First-principles data

Crystal  System  Method  Remark  Result
pristine aluminum (111) substrate  I atom (bonded to Si, and to Al of the surface; one of 2 alike) of intact adsorbed SiH2I2, coverage 0.91 per nm²  RPBE ΔSCF on r²SCAN+rVV10 geometries  not checked against measurements  core-level I 3d5/2 binding-energy shift (relative to I bonded to Si in gaseous SiH2I2, after adding the adsorbate-free surface's work function) -3.14 eV
Ir(111) slab with a p(2×2) array of O adatoms in threefold fcc positions (¼ monolayer)  I atom (in I3Ti; bonded to Ti) of reacted TiI4 (split into I3Ti (on Ir and O) and I (on Ir)), coverage 0.98 per nm²  r²SCAN ΔSCF on r²SCAN+rVV10 geometries  not checked against measurements; other products may be lower  core-level I 3d5/2 binding-energy shift (relative to I bonded to Ti in gaseous titanium tetraiodide, after adding the adsorbate-free surface's work function) -2.03 eV; initial-state part of the I 3d5/2 shift (relative to I bonded to Ti in gaseous titanium tetraiodide, after adding the adsorbate-free surface's work function) -0.38 eV; final-state (screening) part of the I 3d5/2 shift (relative to I bonded to Ti in gaseous titanium tetraiodide, after adding the adsorbate-free surface's work function) -1.65 eV
Si0.5Ge0.5(100) with all dimers as OH–Si–Ge–H, alternating in orientation along the row  I atom (in H2ISi; bonded to Si; accepting an H bond from O) of reacted SiH2I2 (split into H2ISi (on Ge) and I (on Si)), coverage 0.82 per nm²  r²SCAN ΔSCF on r²SCAN+rVV10 geometries  not checked against measurements; one random arrangement of the alloy; other products may be lower  core-level I 3d5/2 binding-energy shift (relative to I bonded to Si in gaseous SiH2I2) -1.91 eV; initial-state part of the I 3d5/2 shift (relative to I bonded to Si in gaseous SiH2I2) -0.30 eV; final-state (screening) part of the I 3d5/2 shift (relative to I bonded to Si in gaseous SiH2I2) -1.61 eV
HfO2(-111) (monoclinic, clean surface)  I atom (bonded to Hf, and to 2 Hf of the surface) of intact adsorbed HfI4, coverage 0.76 per nm²  r²SCAN ΔSCF on r²SCAN+rVV10 geometries  not checked against measurements  core-level I 3d5/2 binding-energy shift (relative to I bonded to Hf in gaseous HfI4) -1.64 eV; initial-state part of the I 3d5/2 shift (relative to I bonded to Hf in gaseous HfI4) -0.48 eV; final-state (screening) part of the I 3d5/2 shift (relative to I bonded to Hf in gaseous HfI4) -1.16 eV
fluorine-terminated anatase TiO2(101) (5.2 terminal F/nm², 5.2 bridging F/nm²)  I atom (in H2ISi; bonded to Si) of reacted SiH2I2 (split into FH2ISi (with F from the slab, with no bond to the surface) and I (on Ti)), coverage 0.86 per nm²  r²SCAN ΔSCF on r²SCAN+rVV10 geometries  not checked against measurements; other products may be lower  core-level I 3d5/2 binding-energy shift (relative to I bonded to Si in gaseous SiH2I2) -0.51 eV; initial-state part of the I 3d5/2 shift (relative to I bonded to Si in gaseous SiH2I2) 0.35 eV; final-state (screening) part of the I 3d5/2 shift (relative to I bonded to Si in gaseous SiH2I2) -0.86 eV
pristine copper (100) substrate  I atom (bonded to 4 Cu of the surface; one of 2 alike) of reacted SiH2I2 (split into SiH2 (on Cu) and 2 × I (on Cu)), coverage 0.99 per nm²  PBEsol ΔSCF on r²SCAN+rVV10 geometries  not checked against measurements; other products may be lower  core-level I 3d5/2 binding-energy shift (relative to I bonded to Si in gaseous SiH2I2, after adding the adsorbate-free surface's work function) -2.32 eV
hydroxyl-terminated hexagonal La2O3(0001) with a surface OH density of 10.0 nm⁻²  I atom (bonded to 2 La of the surface; accepting 2 H bonds from O) of reacted SiH2I2 (split into H2ISi (on O) and I (on La)), coverage 0.83 per nm²  PBEsol ΔSCF on r²SCAN+rVV10 geometries  not checked against measurements; one of several forms of this termination; the surface is metastable, as it has a lower form; other products may be lower; a little less sure, as it converged slowly  core-level I 3d5/2 binding-energy shift (relative to I bonded to Si in gaseous SiH2I2) -4.02 eV
hydroxyl-covered monoclinic ZrO2(-111) with a bridging OH density of 4.5 × 10¹⁴ cm⁻²  I atom (bonded to Hf; one of 2 alike) of intact adsorbed HfI4, coverage 0.75 per nm²  r²SCAN ΔSCF on r²SCAN+rVV10 geometries  not checked against measurements; a bond of the surface opens  core-level I 3d5/2 binding-energy shift (relative to I bonded to Hf in gaseous HfI4) -2.96 eV; initial-state part of the I 3d5/2 shift (relative to I bonded to Hf in gaseous HfI4) -2.04 eV; final-state (screening) part of the I 3d5/2 shift (relative to I bonded to Hf in gaseous HfI4) -0.92 eV